DFT results

- monoclinic zirconia [P2_1/c], Ge substitutional on Zr, charge +1, spin 1/2, about C1 symmetry, nucleus: O with 3 Zr at 2.06 to 2.15 Å, 2.62 Å from the atom with the most spin: PBEsol on HSE06 geometries ¹⁷O Fermi contact term -7.41 MHz, anisotropic ¹⁷O hyperfine coupling constant b (A∥ = a + 2b) -16.4 MHz, e²qQ/h for ¹⁷O -1.25 MHz, integrated spin magnetization in the atom's Voronoi volume 0.106 electrons
- gaseous GeH3(CF3), name: (trifluoromethyl)germane: PBE0-D3(BJ)//ωB97X-D3(BJ) (remark: not checked against measurements; the ion is at best metastable) EA_adiab -0.29 eV, anion vertical electron detachment energy (VEDE) 1.58 eV
- substitutional Cu at the Ru site of the Σ5 (310)[001] symmetric tilt grain boundary in CsCl-type RuAl, substituting for Ru 2.5 Å from the boundary plane, one solute atom per 0.84 nm²: r2SCAN (remark: not checked against measurements) E_seg vs. substitutional solute in bulk RuAl (E_seg < 0: segregation favored) 0.35 eV
- TaN (tantalum nitride) [P-6m2], WC-type structure, under a constant hydrostatic pressure of 8 GPa, in tension along [2-1-10], other stresses relaxed, stress and strain counted from the hydrostatic state: r2SCAN lowest normal-mode frequency of a small supercell at tensile strain ε = 20% (centre-of-mass translations omitted, negative for an unstable mode) 2.01 THz
- InGaZnO4 (IGZO) [P2/m], F interstitial, Ga and Zn ordered in rows, charge 0, spin 1/2, about Cs symmetry, nucleus: O with 2 Ga at 1.81 to 2.00 Å, with the most spin: HSE06 Np↑ − Np↓ in the atom's PAW sphere 0.489 electrons
- clean (111) surface of copper, surface Cu atom (bonded to 9 Cu, and to As of the adsorbate; level with the adsorbate-free surface's top heavy atom) beside intact adsorbed AsCl3, coverage 1.14 per nm²: r²SCAN+rVV10 (remark: at best metastable, as a reacted form is lower) minimum Cu–Cu bond length 2.48 Å, max. Cu-Cu bond distance 2.58 Å, d(Cu–As_ads) 2.32 Å
- amorphous In-Ga-Zn oxide (In:Ga:Zn = 2:1:2), O atom (bonded to 2 In, 1 Ga and 1 Zn at 1.88 to 2.37 Å), defect-free, quenched sample 4: HSE06 on r²SCAN geometries (remark: such values missed their lab check; a learned potential made the glass) ¹⁷O quadrupole coupling constant (C_Q) 2.42 MHz
- β-gallium oxide [C2/m], Cu substitutional on Ga, charge +1, spin 3/2, on the Ga site with 6 O at a mean 2.00 Å, about Cs symmetry, nucleus: Cu with 6 O at 1.94 to 2.03 Å, part of the defect and with the most spin: DD-PBE0 on HSE06 geometries integrated spin magnetization in the atom's Voronoi volume 1.094 electrons